Calculated properties

Compound & Symmetry & System & Theory & Remark & Surface formation energy [J m-2] \\
\hline
Cd3InSbTe3 & R3m & (13-41) surface & r²SCAN+rVV10 & - & 0.5 \\
Ag2O3 & No. 43 & (101) surface plane & r2SCAN & may be polar & 0.9 \\
BaHg12Cd11O24 & No. 12 & (10-2) surface plane & r2SCAN & perhaps lowered by a distortion & 0.4 \\
Ta4ZnB & No. 124 & (001) surface plane & PBEsol & - & 2.9 \\
AgSbTe2 & No. 166 & (0001) surface plane & PBEsol & - & 0.3 \\
Al4GeC4 & No. 186 & (0001) surface plane & r2SCAN & - & 1.1 \\
AlTi2V2N3 & No. 194 & (10-10) surface plane & r2SCAN & - & 1.8 \\
Nb7Ga24Bi & No. 123 & (112) surface plane & r2SCAN & perhaps lowered by a distortion & 0.9 \\
SmMgCo & No. 63 & (170) surface plane & r2SCAN & - & 1.0 \\
Cu3VTe3Se & No. 160 & (12-32) surface plane & r2SCAN & may be polar & 0.6 \\
Sc2SnC & No. 194 & (0001) surface plane & r2SCAN & - & 1.7 \\
Er3Rh7P4 & No. 12 & (111) surface plane & r2SCAN & - & 1.6 \\